Cu5Al2Si [I4/mmm]; MACE-MPA-0 (machine-learned potential); c44: 55.95 GPa; Voigt-Reuss-Hill Poisson ratio ν_VRH: 0.353; longitudinal acoustic velocity (polycrystalline average): 5.316 km/s; polycrystalline shear wave velocity: 2.535 km/s; Θ_D (elastic): 364.5 K
Sn3Si2 [Imma]; PET-OMAD-S (machine-learned potential); K_0: 54 GPa
TaNb6Ru7 [C2/m]; PET-OMat-S (machine-learned potential); ΔH_f: -0.2 eV atom⁻¹
BaWN3 [P1], S substituting for N (site 5 of 6), 1 in 18; HSE (remark: doubtful: it includes the strain energy of another functional's geometry); substitutional energy: 0.3 eV
Pd2Ge [P31m], point defect Pt_Ge (site 2 of 2), 1/9 substitution; MS1; electronic DOS in a window of about ±0.4 eV centered on the Fermi energy: 0.377 states/eV per atom
SrMgGa4(10-10) surface [P6/mmm], 11.8 Å thick film; r²SCAN; mean nearest-neighbour distance: 2.772 Å; film thickness t from the outermost nuclear positions: 10.36 Å; shortest interatomic contact: 2.566 Å
Pb4ZnCdSn2Te8 [I4/mmm]; GGA-PBEsol; ΔH_f: -0.3 eV atom⁻¹
Na2Pb2S3 [C2/m]; SCAN+rVV10; effective mass of electrons: 0.48 mₑ
Sc2W2C3 [C2/m]; OFR2 (remark: doubtful: it includes the strain energy of another functional's geometry); ΔH_f: -0.5 eV atom⁻¹
Sr2Ir3AuGa4 [C222]; r²SCAN+rVV10+SOC; electronic DOS in a window of about ±0.4 eV centered on the Fermi energy: 0.449 states/eV per atom
Ca4Mg(001) surface [P-42_1c], 15.4 Å thick film; GGA-PBEsol (remark: doubtful); electronic DOS in a window of about ±0.2 eV centered on the Fermi energy: 1.246 states/eV per atom
CsCl-type RuAl, point defect Pd_Al, 1/16 substitution; PBEsol+DMFT; highest long-lived on-site d-electron moment in the paramagnetic (PM) phase: 0.145 Bohr magnetons; largest instantaneous d-shell magnetic moment: 1.439 Bohr magnetons
Ta14MoW [Cmmm]; EAM (force field); polycrystalline shear modulus in the Voigt-Reuss-Hill approximation: 73.13 GPa; polycrystalline Young's modulus (Hill): 195.7 GPa; maximum phonon frequency at Γ (simulation cell): 188.9 cm-1; alloy formation enthalpy from the Cmmm parent compounds Ta7Mo and Ta7W: -0.034 meV per atom; Voigt-Reuss-Hill Poisson ratio ν_VRH: 0.338; longitudinal acoustic velocity (polycrystalline average): 4.253 km/s
ScAgTe2 [R3m], point defect V_Te (q = 0) (4-fold site), supercell size: 28 atoms, reference: pure elements; SevenNet-0 (machine-learned potential); defect formation energy: 2.3 eV
Pd13B2 [P-1], point defect Pt_Pd (site 6 of 7), 1/26 substitution; r²SCAN+SOC; electronic DOS in a window of about ±0.4 eV centered on the Fermi energy: 0.922 states/eV per atom
TlGaSe2(100) surface [I4/mcm], 4.0 Å thick film; WC; E_vac − E_CBM: 4.6 eV